First-principles data

[HSE06] H interstitial close to the Si(110)/SiO₂ interface, host a-SiO₂, depth from interface 2: 3.0 Å, bonded neighbors: 1 O at q = +1, 1 Si at q = -1 (remark: one site in one model; one charge is only metastable; its rebonding leaves an atom further out short of a bond; the H stays a proton, with its electrons on the stack's own atoms; this method missed its lab check; includes rebonding): vertical CTL (0 → +1) referenced to the Si VBM = 0.29 eV, reorganization energy in the final charge state, q = 0 → +1 = 1.19 eV, ΔQ (+1/0) = 11.5 amu^½ Å
[HSE06] a Si vacancy near the interface of Si4O5N2 on Si(001), 1.0 Å into the Si from interface 1, at a site bonded to 1 O + 3 Si (remark: one site in one model; one charge is only metastable; its rebonding leaves an atom further out short of a bond; this method missed its lab check; includes rebonding): vertical CTL (+2 → +1) referenced to the Si VBM = 0.32 eV, reorganization energy in the final charge state, q = +2 → +1 = 0.51 eV, ΔQ (+2/+1) = 7.2 amu^½ Å
[HSE06] interstitial H near the interface of Si3N4 on Si(111), 0.6 Å into the amorphous Si3N4 from interface 1, bonded to 1 N at charge +1, bonded to 1 Si at charge -1 (remark: one site in one model; one charge is only metastable; its rebonding leaves an atom further out short of a bond; this method missed its lab check; includes rebonding): vertical CTL (0 → +1) referenced to the Si VBM = -0.03 eV, reorganization energy in the final charge state, q = 0 → +1 = 1.65 eV, ΔQ (+1/0) = 5.8 amu^½ Å